Simulation summary

Compound; Symmetry; Theory; Remark; Result
Hf2N2Se; Immm; DFT (r2SCAN); doubtful; me* 0.45 m_e
BaNiZnGe2; F222, #22; DFT (LDA); -; density of states N(E) averaged over approximately EF ± 0.4 eV 0.556 states/eV per atom